Calculated properties

Task: estimate the PBEsol result for (Y, F) co-substituted perovskite BaZrO3 (1 Y on Zr sites and 1 F on O sites per 8 formula units) (stress-free monoclinic Cm phase, most stable ordering found, pseudocubic frame with a ≤ b ≤ c) (remark: the same calculation in r2SCAN+rVV10 missed its lab check; the cell is polar, so this may be a frozen ferroelectric's response).
Answer: a-axis soft-mode frequency 103 cm⁻¹, soft-mode frequency ω_s in the b direction 102 cm⁻¹, frequency of the c-polarised soft phonon 102 cm⁻¹, ratio of the soft-mode dielectric strength to the ionic permittivity along a 0.39, fractional soft-mode contribution to ε_ion along b 0.16 and soft-mode fraction of the ionic dielectric tensor component ε_ion,cc 0.16

Task: estimate the PBEsol result for a rutile TiO2 supercell (16 formula units) with 2 Y and 1 Mo substituting for Ti atoms (lowest-energy configuration found, relaxed to zero stress, space group P1, parent rutile axes with a ≤ b) (remark: the same calculation in r2SCAN+rVV10 missed its lab check; the rutile cell is partly reconstructed; the rutile cell can't hold a distortion that may lower it; the cell is polar, so this may be a frozen ferroelectric's response; undoped rutile TiO2 comes out much too soft).
Answer: a-axis soft-mode frequency 71 cm⁻¹, soft-mode frequency ω_s in the b direction 79 cm⁻¹, frequency of the c-polarised soft phonon 58 cm⁻¹, ratio of the soft-mode dielectric strength to the ionic permittivity along a 0.14, fractional soft-mode contribution to ε_ion along b 0.12 and soft-mode fraction of the ionic dielectric tensor component ε_ion,cc 0.22

Q: What does PBEsol give for (Sr, Hf) co-substituted perovskite BaTiO3 (4 Sr on Ba sites and 4 Hf on Ti sites per 8 formula units) (single quasirandom supercell with P1 symmetry at zero stress, pseudocubic axes a, b, c from shortest to longest) (remark: the same calculation in r2SCAN+rVV10 missed its lab check; the cell is polar, so this may be a frozen ferroelectric's response)?
A: The a-axis soft-mode frequency is 154 cm⁻¹, the soft-mode frequency ω_s in the b direction is 66 cm⁻¹, the frequency of the c-polarised soft phonon is 153 cm⁻¹, the ratio of the soft-mode dielectric strength to the ionic permittivity along a is 0.22, the fractional soft-mode contribution to ε_ion along b is 0.27 and the soft-mode fraction of the ionic dielectric tensor component ε_ion,cc is 0.15.

Task: estimate the LDA result for (Al, F) co-substituted perovskite SrZrO3 (1 Al on Zr sites and 1 F on O sites per 8 formula units) (lowest-energy configuration found, zero stress, space group P1, pseudocubic axes with a ≤ b ≤ c) (remark: the same calculation in r2SCAN+rVV10 missed its lab check; the cell is polar, so this may be a frozen ferroelectric's response).
Answer: a-axis soft-mode frequency 230 cm⁻¹, soft-mode frequency ω_s in the b direction 174 cm⁻¹, frequency of the c-polarised soft phonon 97 cm⁻¹, ratio of the soft-mode dielectric strength to the ionic permittivity along a 0.07, fractional soft-mode contribution to ε_ion along b 0.08 and soft-mode fraction of the ionic dielectric tensor component ε_ion,cc 0.11

Q: What does r2SCAN+rVV10 give for rutile TiO2 with 2 In for Ti and 1 O vacancy in 24 formula units (lowest arrangement found, stress-free, space group P1, the ideal rutile cell's axes a ≤ b) (remark: this method missed its lab check; the rutile cell can't hold a distortion that may lower it; the cell is polar, so this may be a frozen ferroelectric's response; undoped rutile TiO2 comes out much too soft)?
A: The a-axis soft-mode frequency is 34 cm⁻¹, the soft-mode frequency ω_s in the b direction is 34 cm⁻¹, the frequency of the c-polarised soft phonon is 59 cm⁻¹, the ratio of the soft-mode dielectric strength to the ionic permittivity along a is 0.56, the fractional soft-mode contribution to ε_ion along b is 0.53 and the soft-mode fraction of the ionic dielectric tensor component ε_ion,cc is 0.27.

Q: What does LDA give for the 8-formula-unit KTaO3 perovskite supercell with 4 Nb substituted for Ta (Cc structure, single quasi-random supercell, no applied stress, pseudo-cubic axes a, b, c from shortest to longest) (remark: the same calculation in r2SCAN+rVV10 missed its lab check; the cell is polar, so this may be a frozen ferroelectric's response; the soft mode is very sensitive to the pseudopotentials)?
A: The a-axis soft-mode frequency is 80 cm⁻¹, the soft-mode frequency ω_s in the b direction is 65 cm⁻¹, the frequency of the c-polarised soft phonon is 65 cm⁻¹, the ratio of the soft-mode dielectric strength to the ionic permittivity along a is 0.20, the fractional soft-mode contribution to ε_ion along b is 0.13 and the soft-mode fraction of the ionic dielectric tensor component ε_ion,cc is 0.13.

Task: estimate the r2SCAN+rVV10 result for (La, Sc) co-substituted perovskite BaTiO3 (1 La on Ba sites and 1 Sc on Ti sites per 8 formula units) (one stress-free SQS supercell, R3m symmetry, a_pc ≤ b_pc ≤ c_pc) (remark: this method missed its lab check; the cell is polar, so this may be a frozen ferroelectric's response).
Answer: a-axis soft-mode frequency 77 cm⁻¹, soft-mode frequency ω_s in the b direction 77 cm⁻¹, frequency of the c-polarised soft phonon 77 cm⁻¹, ratio of the soft-mode dielectric strength to the ionic permittivity along a 0.12, fractional soft-mode contribution to ε_ion along b 0.12 and soft-mode fraction of the ionic dielectric tensor component ε_ion,cc 0.12

Task: estimate the LDA result for a (001)-oriented anatase TiO2/ZrO2 superlattice (cation planes alternating 5 then 1, zero-stress cell, C2221, axes taken from the ideal anatase cell, a ≤ b) (remark: the same calculation in r2SCAN+rVV10 missed its lab check; functionals disagree on whether it's polar).
Answer: a-axis soft-mode frequency 52 cm⁻¹, soft-mode frequency ω_s in the b direction 52 cm⁻¹, frequency of the c-polarised soft phonon 355 cm⁻¹, ratio of the soft-mode dielectric strength to the ionic permittivity along a 0.15, fractional soft-mode contribution to ε_ion along b 0.15 and soft-mode fraction of the ionic dielectric tensor component ε_ion,cc 0.61

Q: What does LDA give for the perovskite phase of GdScO3 (epitaxial (110) film, 0% in-plane biaxial strain, P-1 symmetry, axes a_pc ≤ b_pc) (remark: the same calculation in r2SCAN+rVV10 missed its lab check; r2SCAN+rVV10 missed a lab check of how strain shifts anatase's soft mode)?
A: The a-axis soft-mode frequency is 130 cm⁻¹, the soft-mode frequency ω_s in the b direction is 170 cm⁻¹, the frequency of the c-polarised soft phonon is 170 cm⁻¹, the ratio of the soft-mode dielectric strength to the ionic permittivity along a is 0.60, the fractional soft-mode contribution to ε_ion along b is 0.27 and the soft-mode fraction of the ionic dielectric tensor component ε_ion,cc is 0.26.

Q: What does LDA give for perovskite-type SrZrO3 co-doped on the Sr sublattice with 1 La and 1 Li per 8 formula units (most stable configuration found, stress-free, Pm symmetry, pseudocubic setting (a ≤ b ≤ c)) (remark: the same calculation in r2SCAN+rVV10 missed its lab check; the cell is polar, so this may be a frozen ferroelectric's response)?
A: The a-axis soft-mode frequency is 92 cm⁻¹, the soft-mode frequency ω_s in the b direction is 221 cm⁻¹, the frequency of the c-polarised soft phonon is 212 cm⁻¹, the ratio of the soft-mode dielectric strength to the ionic permittivity along a is 0.25, the fractional soft-mode contribution to ε_ion along b is 0.14 and the soft-mode fraction of the ionic dielectric tensor component ε_ion,cc is 0.24.

Q: What does LDA give for a rutile TiO2 supercell (16 formula units) with 1 La and 1 P substituting for Ti atoms (lowest-energy configuration found, relaxed to zero stress, space group P1, parent rutile axes with a ≤ b) (remark: the same calculation in r2SCAN+rVV10 missed its lab check; the rutile cell is partly reconstructed; the rutile cell can't hold a distortion that may lower it; the cell is polar, so this may be a frozen ferroelectric's response; undoped rutile TiO2 comes out much too soft)?
A: The a-axis soft-mode frequency is 49 cm⁻¹, the soft-mode frequency ω_s in the b direction is 49 cm⁻¹, the frequency of the c-polarised soft phonon is 82 cm⁻¹, the ratio of the soft-mode dielectric strength to the ionic permittivity along a is 0.11, the fractional soft-mode contribution to ε_ion along b is 0.14 and the soft-mode fraction of the ionic dielectric tensor component ε_ion,cc is 0.22.

Q: What does LDA give for a perovskite (BaZrO3)_8 cell with La occupying 2 of the Ba positions and 1 more left vacant (most stable configuration found, stress-free, Pm symmetry, pseudocubic setting (a ≤ b ≤ c)) (remark: the same calculation in r2SCAN+rVV10 missed its lab check; the cell is polar, so this may be a frozen ferroelectric's response)?
A: The a-axis soft-mode frequency is 50 cm⁻¹, the soft-mode frequency ω_s in the b direction is 125 cm⁻¹, the frequency of the c-polarised soft phonon is 240 cm⁻¹, the ratio of the soft-mode dielectric strength to the ionic permittivity along a is 0.31, the fractional soft-mode contribution to ε_ion along b is 0.10 and the soft-mode fraction of the ionic dielectric tensor component ε_ion,cc is 0.19.

Task: estimate the LDA result for rutile TiO2 with 1 Zn for Ti and 2 F for O in 16 formula units (lowest arrangement found, stress-free, space group C2/m, the ideal rutile cell's axes a ≤ b) (remark: the same calculation in r2SCAN+rVV10 missed its lab check; functionals disagree on whether it's polar; undoped rutile TiO2 comes out much too soft).
Answer: a-axis soft-mode frequency 66 cm⁻¹, soft-mode frequency ω_s in the b direction 66 cm⁻¹, frequency of the c-polarised soft phonon 57 cm⁻¹, ratio of the soft-mode dielectric strength to the ionic permittivity along a 0.27, fractional soft-mode contribution to ε_ion along b 0.27 and soft-mode fraction of the ionic dielectric tensor component ε_ion,cc 0.54

Q: What does PBEsol give for perovskite-type BaTiO3 co-doped on the Ti sublattice with 1 Al and 1 Nb per 8 formula units (stress-free monoclinic Cm phase, most stable ordering found, pseudocubic frame with a ≤ b ≤ c) (remark: the same calculation in r2SCAN+rVV10 missed its lab check; the cell is polar, so this may be a frozen ferroelectric's response)?
A: The a-axis soft-mode frequency is 141 cm⁻¹, the soft-mode frequency ω_s in the b direction is 141 cm⁻¹, the frequency of the c-polarised soft phonon is 165 cm⁻¹, the ratio of the soft-mode dielectric strength to the ionic permittivity along a is 0.15, the fractional soft-mode contribution to ε_ion along b is 0.15 and the soft-mode fraction of the ionic dielectric tensor component ε_ion,cc is 0.20.

Q: What does PBEsol give for rock-salt SrO with 4 Ba for Sr in 16 formula units (one quasi-random cell, stress-free, space group P1, pseudocubic axes a ≤ b ≤ c) (remark: the same calculation in r2SCAN+rVV10 missed its lab check)?
A: The a-axis soft-mode frequency is 75 cm⁻¹, the soft-mode frequency ω_s in the b direction is 143 cm⁻¹, the frequency of the c-polarised soft phonon is 143 cm⁻¹, the ratio of the soft-mode dielectric strength to the ionic permittivity along a is 0.10, the fractional soft-mode contribution to ε_ion along b is 0.18 and the soft-mode fraction of the ionic dielectric tensor component ε_ion,cc is 0.46.

Task: estimate the LDA result for perovskite-phase SrZrO3 with 1 gallium substituted for zirconium and 1 hydrogen interstitial for every 8 formula units (lowest-energy configuration found, zero stress, space group P1, pseudocubic axes with a ≤ b ≤ c) (remark: the same calculation in r2SCAN+rVV10 missed its lab check; the cell is polar, so this may be a frozen ferroelectric's response).
Answer: a-axis soft-mode frequency 203 cm⁻¹, soft-mode frequency ω_s in the b direction 233 cm⁻¹, frequency of the c-polarised soft phonon 208 cm⁻¹, ratio of the soft-mode dielectric strength to the ionic permittivity along a 0.10, fractional soft-mode contribution to ε_ion along b 0.12 and soft-mode fraction of the ionic dielectric tensor component ε_ion,cc 0.15

Q: What does r2SCAN+rVV10 give for (Na, Nb) co-substituted perovskite SrTiO3 (2 Na on Sr sites and 2 Nb on Ti sites per 8 formula units) (single quasirandom supercell with P1 symmetry at zero stress, pseudocubic axes a, b, c from shortest to longest) (remark: this method missed its lab check; functionals give different space groups; the cell is polar, so this may be a frozen ferroelectric's response; its force constants are noisier than usual; omits the quantum motion that keeps real SrTiO3 non-polar)?
A: The a-axis soft-mode frequency is 40 cm⁻¹, the soft-mode frequency ω_s in the b direction is 127 cm⁻¹, the frequency of the c-polarised soft phonon is 40 cm⁻¹, the ratio of the soft-mode dielectric strength to the ionic permittivity along a is 0.11, the fractional soft-mode contribution to ε_ion along b is 0.14 and the soft-mode fraction of the ionic dielectric tensor component ε_ion,cc is 0.11.